{"formula": "pseudomorphic Al/Ti(0001)", "xc": "RPBE", "remark": "the same calculation in r2SCAN+rVV10 missed its lab check on wetting; the slab's magnetism may be an artefact", "energy change per atom on transferring metal from its unstrained bulk to monolayer 1 (negative when it wets) [eV]": -0.71, "film growth energy per atom for monolayer 2, referenced to the relaxed bulk metal [eV]": -0.04, "film growth energy per atom for monolayer 3, referenced to the relaxed bulk metal [eV]": 0.03, "change in surface free energy from the first ML at 0 K, with the metal chemical potential set to the bulk metal [J m⁻²]": -1.49, "−E_ads per atom for the first monolayer, relative to free atoms (positive = bound) [eV]": 3.87, "ΔE_bury per atom (first ML beneath one substrate layer) [eV]": 0.25}
{"formula": "pseudomorphic Fe/W(100)", "xc": "PBEsol", "remark": "the same calculation in r2SCAN+rVV10 missed its lab check on wetting", "energy change per atom on transferring metal from its unstrained bulk to monolayer 1 (negative when it wets) [eV]": -0.62, "film growth energy per atom for monolayer 2, referenced to the relaxed bulk metal [eV]": 0.15, "film growth energy per atom for monolayer 3, referenced to the relaxed bulk metal [eV]": 0.18, "change in surface free energy from the first ML at 0 K, with the metal chemical potential set to the bulk metal [J m⁻²]": -1.00, "−E_ads per atom for the first monolayer, relative to free atoms (positive = bound) [eV]": 6.28, "ΔE_bury per atom (first ML beneath one substrate layer) [eV]": 0.89}
{"formula": "pseudomorphic V on Os(0001)", "xc": "PBEsol", "remark": "the same calculation in r2SCAN+rVV10 missed its lab check on wetting", "energy change per atom on transferring metal from its unstrained bulk to monolayer 1 (negative when it wets) [eV]": -0.04, "film growth energy per atom for monolayer 2, referenced to the relaxed bulk metal [eV]": -0.13, "film growth energy per atom for monolayer 3, referenced to the relaxed bulk metal [eV]": 0.10, "change in surface free energy from the first ML at 0 K, with the metal chemical potential set to the bulk metal [J m⁻²]": -0.09, "ΔE_bury per atom (first ML beneath one substrate layer) [eV]": -0.40}
{"formula": "pseudomorphic Ru on Co(0001)", "xc": "r2SCAN+rVV10", "remark": "this method missed its lab check on wetting", "energy change per atom on transferring metal from its unstrained bulk to monolayer 1 (negative when it wets) [eV]": 0.72, "change in surface free energy from the first ML at 0 K, with the metal chemical potential set to the bulk metal [J m⁻²]": 2.20, "−E_ads per atom for the first monolayer, relative to free atoms (positive = bound) [eV]": 5.95, "ΔE_bury per atom (first ML beneath one substrate layer) [eV]": 0.17}
{"formula": "pseudomorphic V/Zn(0001)", "xc": "RPBE", "remark": "the same calculation in r2SCAN+rVV10 missed its lab check on wetting", "energy change per atom on transferring metal from its unstrained bulk to monolayer 1 (negative when it wets) [eV]": 1.15, "film growth energy per atom for monolayer 2, referenced to the relaxed bulk metal [eV]": -0.08, "film growth energy per atom for monolayer 3, referenced to the relaxed bulk metal [eV]": 0.11, "change in surface free energy from the first ML at 0 K, with the metal chemical potential set to the bulk metal [J m⁻²]": 2.97, "−E_ads per atom for the first monolayer, relative to free atoms (positive = bound) [eV]": 3.68, "ΔE_bury per atom (first ML beneath one substrate layer) [eV]": -0.59}
{"formula": "pseudomorphic Pd/Re(0001)", "xc": "r2SCAN+rVV10", "remark": "this method missed its lab check on wetting; this method wrongly makes the bulk metal magnetic", "energy change per atom on transferring metal from its unstrained bulk to monolayer 1 (negative when it wets) [eV]": -0.57, "film growth energy per atom for monolayer 2, referenced to the relaxed bulk metal [eV]": -0.13, "film growth energy per atom for monolayer 3, referenced to the relaxed bulk metal [eV]": 0.11, "change in surface free energy from the first ML at 0 K, with the metal chemical potential set to the bulk metal [J m⁻²]": -1.39}
{"formula": "pseudomorphic Ir/Ti(0001)", "xc": "RPBE", "remark": "the same calculation in r2SCAN+rVV10 missed its lab check on wetting; the slab's magnetism may be an artefact", "energy change per atom on transferring metal from its unstrained bulk to monolayer 1 (negative when it wets) [eV]": -0.92, "film growth energy per atom for monolayer 2, referenced to the relaxed bulk metal [eV]": 1.01, "film growth energy per atom for monolayer 3, referenced to the relaxed bulk metal [eV]": 0.31, "change in surface free energy from the first ML at 0 K, with the metal chemical potential set to the bulk metal [J m⁻²]": -1.93, "−E_ads per atom for the first monolayer, relative to free atoms (positive = bound) [eV]": 7.45, "ΔE_bury per atom (first ML beneath one substrate layer) [eV]": 0.06}
{"formula": "pseudomorphic Mo/Pd(111)", "xc": "r2SCAN+rVV10", "remark": "this method missed its lab check on wetting; the slab's magnetism may be an artefact", "energy change per atom on transferring metal from its unstrained bulk to monolayer 1 (negative when it wets) [eV]": 0.61, "film growth energy per atom for monolayer 2, referenced to the relaxed bulk metal [eV]": 0.27, "film growth energy per atom for monolayer 3, referenced to the relaxed bulk metal [eV]": 0.37, "change in surface free energy from the first ML at 0 K, with the metal chemical potential set to the bulk metal [J m⁻²]": 1.49, "−E_ads per atom for the first monolayer, relative to free atoms (positive = bound) [eV]": 5.38, "ΔE_bury per atom (first ML beneath one substrate layer) [eV]": -0.81}
{"formula": "pseudomorphic Ag/Pt(110)", "xc": "rev-vdW-DF2", "remark": "the same calculation in r2SCAN+rVV10 missed its lab check on wetting", "energy change per atom on transferring metal from its unstrained bulk to monolayer 1 (negative when it wets) [eV]": -0.60, "film growth energy per atom for monolayer 2, referenced to the relaxed bulk metal [eV]": -0.04, "film growth energy per atom for monolayer 3, referenced to the relaxed bulk metal [eV]": -0.04, "change in surface free energy from the first ML at 0 K, with the metal chemical potential set to the bulk metal [J m⁻²]": -0.87, "−E_ads per atom for the first monolayer, relative to free atoms (positive = bound) [eV]": 3.37, "ΔE_bury per atom (first ML beneath one substrate layer) [eV]": 0.72}
{"formula": "pseudomorphic Pd on Ag(111)", "xc": "rev-vdW-DF2", "remark": "the same calculation in r2SCAN+rVV10 missed its lab check on wetting", "energy change per atom on transferring metal from its unstrained bulk to monolayer 1 (negative when it wets) [eV]": 0.20, "film growth energy per atom for monolayer 2, referenced to the relaxed bulk metal [eV]": 0.17, "film growth energy per atom for monolayer 3, referenced to the relaxed bulk metal [eV]": 0.04, "change in surface free energy from the first ML at 0 K, with the metal chemical potential set to the bulk metal [J m⁻²]": 0.43, "−E_ads per atom for the first monolayer, relative to free atoms (positive = bound) [eV]": 3.83, "ΔE_bury per atom (first ML beneath one substrate layer) [eV]": -0.31}
{"formula": "pseudomorphic Ir/Pt(100)", "xc": "rev-vdW-DF2", "remark": "the same calculation in r2SCAN+rVV10 missed its lab check on wetting", "energy change per atom on transferring metal from its unstrained bulk to monolayer 1 (negative when it wets) [eV]": 0.70, "film growth energy per atom for monolayer 2, referenced to the relaxed bulk metal [eV]": -0.14, "film growth energy per atom for monolayer 3, referenced to the relaxed bulk metal [eV]": 0.04, "change in surface free energy from the first ML at 0 K, with the metal chemical potential set to the bulk metal [J m⁻²]": 1.44, "−E_ads per atom for the first monolayer, relative to free atoms (positive = bound) [eV]": 7.01, "ΔE_bury per atom (first ML beneath one substrate layer) [eV]": -0.58}
{"formula": "pseudomorphic Rh on Fe(110)", "xc": "PBEsol", "remark": "the same calculation in r2SCAN+rVV10 missed its lab check on wetting; a layer relaxed to another structure in this method", "energy change per atom on transferring metal from its unstrained bulk to monolayer 1 (negative when it wets) [eV]": 0.18, "film growth energy per atom for monolayer 2, referenced to the relaxed bulk metal [eV]": 0.69, "film growth energy per atom for monolayer 3, referenced to the relaxed bulk metal [eV]": 0.61, "change in surface free energy from the first ML at 0 K, with the metal chemical potential set to the bulk metal [J m⁻²]": 0.53, "−E_ads per atom for the first monolayer, relative to free atoms (positive = bound) [eV]": 6.49, "ΔE_bury per atom (first ML beneath one substrate layer) [eV]": 0.41}
{"formula": "pseudomorphic Re/Nb(110)", "xc": "rev-vdW-DF2", "remark": "the same calculation in r2SCAN+rVV10 missed its lab check on wetting", "energy change per atom on transferring metal from its unstrained bulk to monolayer 1 (negative when it wets) [eV]": 0.30, "film growth energy per atom for monolayer 2, referenced to the relaxed bulk metal [eV]": 0.58, "film growth energy per atom for monolayer 3, referenced to the relaxed bulk metal [eV]": 0.17, "change in surface free energy from the first ML at 0 K, with the metal chemical potential set to the bulk metal [J m⁻²]": 0.63, "−E_ads per atom for the first monolayer, relative to free atoms (positive = bound) [eV]": 7.78, "ΔE_bury per atom (first ML beneath one substrate layer) [eV]": -0.47}
{"formula": "pseudomorphic Ag/W(100)", "xc": "rev-vdW-DF2", "remark": "the same calculation in r2SCAN+rVV10 missed its lab check on wetting", "energy change per atom on transferring metal from its unstrained bulk to monolayer 1 (negative when it wets) [eV]": -0.57, "film growth energy per atom for monolayer 2, referenced to the relaxed bulk metal [eV]": -0.06, "film growth energy per atom for monolayer 3, referenced to the relaxed bulk metal [eV]": 0.02, "change in surface free energy from the first ML at 0 K, with the metal chemical potential set to the bulk metal [J m⁻²]": -0.90, "−E_ads per atom for the first monolayer, relative to free atoms (positive = bound) [eV]": 3.33, "ΔE_bury per atom (first ML beneath one substrate layer) [eV]": 3.19}
{"formula": "pseudomorphic Nb on Pd(110)", "xc": "r2SCAN+rVV10", "remark": "this method missed its lab check on wetting; the program warned about an electronic state; the slab's magnetism may be an artefact", "energy change per atom on transferring metal from its unstrained bulk to monolayer 1 (negative when it wets) [eV]": -0.17, "film growth energy per atom for monolayer 2, referenced to the relaxed bulk metal [eV]": 0.13, "film growth energy per atom for monolayer 3, referenced to the relaxed bulk metal [eV]": 0.16, "change in surface free energy from the first ML at 0 K, with the metal chemical potential set to the bulk metal [J m⁻²]": -0.25, "−E_ads per atom for the first monolayer, relative to free atoms (positive = bound) [eV]": 6.93}
{"formula": "pseudomorphic Al/Mo(110)", "xc": "rev-vdW-DF2", "remark": "the same calculation in r2SCAN+rVV10 missed its lab check on wetting", "energy change per atom on transferring metal from its unstrained bulk to monolayer 1 (negative when it wets) [eV]": -0.82, "film growth energy per atom for monolayer 2, referenced to the relaxed bulk metal [eV]": -0.16, "change in surface free energy from the first ML at 0 K, with the metal chemical potential set to the bulk metal [J m⁻²]": -1.88, "−E_ads per atom for the first monolayer, relative to free atoms (positive = bound) [eV]": 4.17, "ΔE_bury per atom (first ML beneath one substrate layer) [eV]": 0.80}
{"formula": "pseudomorphic Co on clean TaC(100)", "xc": "r2SCAN+rVV10", "remark": "this method missed its lab check on wetting; the reference is hcp Co, though this method puts fcc lower", "energy change per atom on transferring metal from its unstrained bulk to monolayer 1 (negative when it wets) [eV]": 1.12, "film growth energy per atom for monolayer 2, referenced to the relaxed bulk metal [eV]": -0.33, "film growth energy per atom for monolayer 3, referenced to the relaxed bulk metal [eV]": 0.22, "change in surface free energy from the first ML at 0 K, with the metal chemical potential set to the bulk metal [J m⁻²]": 1.81}
{"formula": "pseudomorphic Zn/Al(110)", "xc": "PBEsol", "remark": "the same calculation in r2SCAN+rVV10 missed its lab check on wetting", "energy change per atom on transferring metal from its unstrained bulk to monolayer 1 (negative when it wets) [eV]": -0.11, "film growth energy per atom for monolayer 2, referenced to the relaxed bulk metal [eV]": 0.11, "change in surface free energy from the first ML at 0 K, with the metal chemical potential set to the bulk metal [J m⁻²]": -0.16, "−E_ads per atom for the first monolayer, relative to free atoms (positive = bound) [eV]": 1.69, "ΔE_bury per atom (first ML beneath one substrate layer) [eV]": 0.16}
{"formula": "pseudomorphic Rh on Al(100)", "xc": "r2SCAN+rVV10", "remark": "this method missed its lab check on wetting", "energy change per atom on transferring metal from its unstrained bulk to monolayer 1 (negative when it wets) [eV]": -0.56, "film growth energy per atom for monolayer 2, referenced to the relaxed bulk metal [eV]": 0.51, "film growth energy per atom for monolayer 3, referenced to the relaxed bulk metal [eV]": 0.04, "change in surface free energy from the first ML at 0 K, with the metal chemical potential set to the bulk metal [J m⁻²]": -1.13, "−E_ads per atom for the first monolayer, relative to free atoms (positive = bound) [eV]": 6.35, "ΔE_bury per atom (first ML beneath one substrate layer) [eV]": -1.36}
{"formula": "pseudomorphic Rh/Ta(110)", "xc": "rev-vdW-DF2", "remark": "the same calculation in r2SCAN+rVV10 missed its lab check on wetting", "energy change per atom on transferring metal from its unstrained bulk to monolayer 1 (negative when it wets) [eV]": -0.75, "film growth energy per atom for monolayer 2, referenced to the relaxed bulk metal [eV]": 0.74, "film growth energy per atom for monolayer 3, referenced to the relaxed bulk metal [eV]": 0.22, "change in surface free energy from the first ML at 0 K, with the metal chemical potential set to the bulk metal [J m⁻²]": -1.56, "−E_ads per atom for the first monolayer, relative to free atoms (positive = bound) [eV]": 6.86, "ΔE_bury per atom (first ML beneath one substrate layer) [eV]": 0.34}
{"formula": "pseudomorphic Pd on Au(100)", "xc": "r2SCAN+rVV10", "remark": "this method missed its lab check on wetting; this method wrongly makes the bulk metal magnetic", "energy change per atom on transferring metal from its unstrained bulk to monolayer 1 (negative when it wets) [eV]": 0.26, "film growth energy per atom for monolayer 2, referenced to the relaxed bulk metal [eV]": 0.06, "film growth energy per atom for monolayer 3, referenced to the relaxed bulk metal [eV]": 0.00, "change in surface free energy from the first ML at 0 K, with the metal chemical potential set to the bulk metal [J m⁻²]": 0.49}
{"formula": "pseudomorphic Pt on bare c-TaN(100)", "xc": "rev-vdW-DF2", "remark": "the same calculation in r2SCAN+rVV10 missed its lab check on wetting; depends on the slab's thickness, as the crystal is unstable; includes a change of the substrate itself; a soft, vacancy-free slab, unlike the real crystal; the slab's layers can slide, which moves energies by 0.2 eV", "energy change per atom on transferring metal from its unstrained bulk to monolayer 1 (negative when it wets) [eV]": 0.00, "film growth energy per atom for monolayer 2, referenced to the relaxed bulk metal [eV]": 0.72, "change in surface free energy from the first ML at 0 K, with the metal chemical potential set to the bulk metal [J m⁻²]": -0.01}
{"formula": "pseudomorphic Cu on Rh(100)", "xc": "r2SCAN+rVV10", "remark": "this method missed its lab check on wetting", "energy change per atom on transferring metal from its unstrained bulk to monolayer 1 (negative when it wets) [eV]": -0.33, "film growth energy per atom for monolayer 2, referenced to the relaxed bulk metal [eV]": 0.01, "film growth energy per atom for monolayer 3, referenced to the relaxed bulk metal [eV]": 0.00, "change in surface free energy from the first ML at 0 K, with the metal chemical potential set to the bulk metal [J m⁻²]": -0.73, "−E_ads per atom for the first monolayer, relative to free atoms (positive = bound) [eV]": 4.46, "ΔE_bury per atom (first ML beneath one substrate layer) [eV]": 0.56}
{"formula": "pseudomorphic Cu/Al(100)", "xc": "PBEsol", "remark": "the same calculation in r2SCAN+rVV10 missed its lab check on wetting", "energy change per atom on transferring metal from its unstrained bulk to monolayer 1 (negative when it wets) [eV]": 0.09, "film growth energy per atom for monolayer 2, referenced to the relaxed bulk metal [eV]": 0.15, "film growth energy per atom for monolayer 3, referenced to the relaxed bulk metal [eV]": 0.04, "change in surface free energy from the first ML at 0 K, with the metal chemical potential set to the bulk metal [J m⁻²]": 0.18, "−E_ads per atom for the first monolayer, relative to free atoms (positive = bound) [eV]": 3.99, "ΔE_bury per atom (first ML beneath one substrate layer) [eV]": -0.38}
{"formula": "pseudomorphic V on Co(0001)", "xc": "rev-vdW-DF2", "remark": "the same calculation in r2SCAN+rVV10 missed its lab check on wetting", "energy change per atom on transferring metal from its unstrained bulk to monolayer 1 (negative when it wets) [eV]": 0.36, "film growth energy per atom for monolayer 2, referenced to the relaxed bulk metal [eV]": 0.15, "film growth energy per atom for monolayer 3, referenced to the relaxed bulk metal [eV]": 0.25, "change in surface free energy from the first ML at 0 K, with the metal chemical potential set to the bulk metal [J m⁻²]": 1.08}
{"formula": "pseudomorphic Re/Ag(100)", "xc": "PBEsol", "remark": "the same calculation in r2SCAN+rVV10 missed its lab check on wetting", "energy change per atom on transferring metal from its unstrained bulk to monolayer 1 (negative when it wets) [eV]": 2.93, "film growth energy per atom for monolayer 2, referenced to the relaxed bulk metal [eV]": -0.85, "film growth energy per atom for monolayer 3, referenced to the relaxed bulk metal [eV]": 0.63, "change in surface free energy from the first ML at 0 K, with the metal chemical potential set to the bulk metal [J m⁻²]": 5.71, "−E_ads per atom for the first monolayer, relative to free atoms (positive = bound) [eV]": 5.86, "ΔE_bury per atom (first ML beneath one substrate layer) [eV]": -0.93}
{"formula": "pseudomorphic Al on Nb(110)", "xc": "RPBE", "remark": "the same calculation in r2SCAN+rVV10 missed its lab check on wetting", "energy change per atom on transferring metal from its unstrained bulk to monolayer 1 (negative when it wets) [eV]": -0.64, "film growth energy per atom for monolayer 2, referenced to the relaxed bulk metal [eV]": -0.08, "film growth energy per atom for monolayer 3, referenced to the relaxed bulk metal [eV]": 0.04, "change in surface free energy from the first ML at 0 K, with the metal chemical potential set to the bulk metal [J m⁻²]": -1.32, "−E_ads per atom for the first monolayer, relative to free atoms (positive = bound) [eV]": 3.80, "ΔE_bury per atom (first ML beneath one substrate layer) [eV]": 0.47}
{"formula": "pseudomorphic V/Ir(110)", "xc": "r2SCAN+rVV10", "remark": "this method missed its lab check on wetting", "energy change per atom on transferring metal from its unstrained bulk to monolayer 1 (negative when it wets) [eV]": -1.40, "film growth energy per atom for monolayer 2, referenced to the relaxed bulk metal [eV]": 0.38, "film growth energy per atom for monolayer 3, referenced to the relaxed bulk metal [eV]": -0.27, "change in surface free energy from the first ML at 0 K, with the metal chemical potential set to the bulk metal [J m⁻²]": -2.16, "−E_ads per atom for the first monolayer, relative to free atoms (positive = bound) [eV]": 6.31, "ΔE_bury per atom (first ML beneath one substrate layer) [eV]": -0.04}
{"formula": "pseudomorphic Rh on bare θ-TaN(0001), ending in Ta", "xc": "r2SCAN+rVV10", "remark": "this method missed its lab check on wetting; the slab's magnetism may be an artefact", "energy change per atom on transferring metal from its unstrained bulk to monolayer 1 (negative when it wets) [eV]": -1.19, "film growth energy per atom for monolayer 2, referenced to the relaxed bulk metal [eV]": 0.69, "film growth energy per atom for monolayer 3, referenced to the relaxed bulk metal [eV]": 0.23, "change in surface free energy from the first ML at 0 K, with the metal chemical potential set to the bulk metal [J m⁻²]": -2.57, "−E_ads per atom for the first monolayer, relative to free atoms (positive = bound) [eV]": 6.98}
{"formula": "pseudomorphic Ni/Nb(110)", "xc": "rev-vdW-DF2", "remark": "the same calculation in r2SCAN+rVV10 missed its lab check on wetting", "energy change per atom on transferring metal from its unstrained bulk to monolayer 1 (negative when it wets) [eV]": -0.17, "film growth energy per atom for monolayer 2, referenced to the relaxed bulk metal [eV]": 0.64, "film growth energy per atom for monolayer 3, referenced to the relaxed bulk metal [eV]": 0.37, "change in surface free energy from the first ML at 0 K, with the metal chemical potential set to the bulk metal [J m⁻²]": -0.35, "ΔE_bury per atom (first ML beneath one substrate layer) [eV]": 0.34}
{"formula": "pseudomorphic Al on 1L-WSe2", "xc": "rev-vdW-DF2", "remark": "the same calculation in r2SCAN+rVV10 missed its lab check on wetting", "energy change per atom on transferring metal from its unstrained bulk to monolayer 1 (negative when it wets) [eV]": 1.11, "film growth energy per atom for monolayer 2, referenced to the relaxed bulk metal [eV]": 0.31, "film growth energy per atom for monolayer 3, referenced to the relaxed bulk metal [eV]": 0.13, "change in surface free energy from the first ML at 0 K, with the metal chemical potential set to the bulk metal [J m⁻²]": 1.88, "−E_ads per atom for the first monolayer, relative to free atoms (positive = bound) [eV]": 2.23}
{"formula": "pseudomorphic Hf on Ti(0001)", "xc": "PBEsol", "remark": "the same calculation in r2SCAN+rVV10 missed its lab check on wetting; the slab's magnetism may be an artefact", "energy change per atom on transferring metal from its unstrained bulk to monolayer 1 (negative when it wets) [eV]": 0.14, "film growth energy per atom for monolayer 2, referenced to the relaxed bulk metal [eV]": 0.26, "film growth energy per atom for monolayer 3, referenced to the relaxed bulk metal [eV]": 0.19, "change in surface free energy from the first ML at 0 K, with the metal chemical potential set to the bulk metal [J m⁻²]": 0.30, "−E_ads per atom for the first monolayer, relative to free atoms (positive = bound) [eV]": 6.92, "ΔE_bury per atom (first ML beneath one substrate layer) [eV]": 0.16}